Simulation summary

We ran r2SCAN+rVV10 on a (10-11)-oriented surface of Bi₃Te₄ (R-3m) (Bi termination above Te, Te, Bi and Te) and found that its average surface stress (f_xx + f_yy)/2 (positive in tension) is 0.6 N/m.

We ran r²SCAN on the (10-10) surface of Mo2N (P63/mmc) (ending in Mo2N over Mo2N) and found that its average surface stress (f_xx + f_yy)/2 (positive in tension) is 2.0 N/m.

We ran r2SCAN+rVV10 on a (101)-oriented surface of Pt₂BaP (I4₁/amd) (a half layer of Pt termination above Ba) and found that its average surface stress (f_xx + f_yy)/2 (positive in tension) is 0.0 N/m.

We ran r²SCAN on a (110)-oriented surface of Ga₂PdY (Cmcm) (Y termination above Pd) and found that its average surface stress (f_xx + f_yy)/2 (positive in tension) is 1.2 N/m.

We ran r²SCAN on the (100) surface of Fe3B2 (P4/mbm) (ending in Fe over B) and found that its average surface stress (f_xx + f_yy)/2 (positive in tension) is 2.5 N/m.

When the (010) surface of BaGe (Cmcm) (ending in Ba over Ge) is calculated with r²SCAN, the average surface stress (f_xx + f_yy)/2 (positive in tension) is 0.7 N/m.

We ran r²SCAN on the (121) surface of Sr3Ag4In4 (Immm) (ending in In over Ag) and found that its average surface stress (f_xx + f_yy)/2 (positive in tension) is 0.6 N/m.

When a (010)-oriented surface of GaGd (Cmcm) (Gd termination above Ga) is calculated with r²SCAN, the average surface stress (f_xx + f_yy)/2 (positive in tension) is 0.7 N/m.

When a (100)-oriented surface of TlGd (P4/mmm) (a half layer of Gd termination above Tl) is calculated with r²SCAN, the average surface stress (f_xx + f_yy)/2 (positive in tension) is 0.1 N/m.

When a (201)-oriented surface of La₂Te₄O₁₁ (C2/c) (O termination above Te) is calculated with r²SCAN, the average surface stress (f_xx + f_yy)/2 (positive in tension) is 0.0 N/m.

We ran r²SCAN on a (001)-oriented surface of Ta₂Sm₂O₇Cl₂ (C2/m) (O termination above SmO₂) (remark: 4f levels left out) and found that its average surface stress (f_xx + f_yy)/2 (positive in tension) is 1.1 N/m.

We ran r²SCAN on a (100)-oriented surface of Al₃Hf₂ (Fdd2) (HfAl termination above Al) and found that its average surface stress (f_xx + f_yy)/2 (positive in tension) is 1.5 N/m.

We ran r²SCAN on a (100)-oriented surface of NbZr₄Te₄ (I4/m) (Te termination above Zr) and found that its average surface stress (f_xx + f_yy)/2 (positive in tension) is -0.3 N/m.

We ran r²SCAN on a (01-12)-oriented surface of Chevrel phase Mo₆CaS₈ (a half layer of S termination above Mo) and found that its average surface stress (f_xx + f_yy)/2 (positive in tension) is 0.5 N/m.

When a (20-1)-oriented surface of Sc₂YTe₄ (C2/m) (Te termination above Sc) is calculated with r2SCAN+rVV10, the average surface stress (f_xx + f_yy)/2 (positive in tension) is 0.5 N/m.

When the (0001) surface of SnNb3S6 (P6322) (ending in half a plane of Sn over 3 S) is calculated with r²SCAN, the average surface stress (f_xx + f_yy)/2 (positive in tension) is -0.1 N/m.

When the (11-20) surface of BaIrAl9 (P63/mmc) (ending in Al over 2 Al) is calculated with r²SCAN, the average surface stress (f_xx + f_yy)/2 (positive in tension) is 0.1 N/m.

We ran r²SCAN on a (101)-oriented surface of AlAuSm (Pnma) (Sm₂Au termination above Al) and found that its average surface stress (f_xx + f_yy)/2 (positive in tension) is 0.5 N/m.

When the (111) surface of Zr6In2N (Fm-3m) (ending in Zr3In over N) is calculated with r²SCAN, the average surface stress (f_xx + f_yy)/2 (positive in tension) is 2.0 N/m.

When the (102) surface of DyCuAs2 (P4/nmm) (ending in CuAs over Dy) is calculated with r²SCAN, the average surface stress (f_xx + f_yy)/2 (positive in tension) is 0.0 N/m.

When the (010) surface of Sc2S3 (C2/m) (ending in ScS2 over Sc2S2) is calculated with r²SCAN, the average surface stress (f_xx + f_yy)/2 (positive in tension) is -0.1 N/m.

When a (010)-oriented surface of SnNiTe (Pmn2₁) (Te termination above Ni) is calculated with r²SCAN, the average surface stress (f_xx + f_yy)/2 (positive in tension) is 1.2 N/m.

When a (-111)-oriented surface of C₁₃H₁₃AgN₄O₃S (P-1) (H (out of C₂H) termination above O (out of OH), a half layer of C₂H₂, H (out of OH), 2 C (out of C₂H) and H) is calculated with r2SCAN+rVV10, the average surface stress (f_xx + f_yy)/2 (positive in tension) is 0.0 N/m.

We ran r²SCAN on a (110)-oriented surface of FeMnTi₂ (Fm-3m) (FeMnTi2 termination above FeMnTi2) and found that its average surface stress (f_xx + f_yy)/2 (positive in tension) is 1.0 N/m.